Experimentally, Co (P63/mmc) has a band gap of 0 eV (a metal, no gap). WC predicts that cubic cobalt [Fd$\bar{3}$m] has a theoretical band gap of 0.00 eV.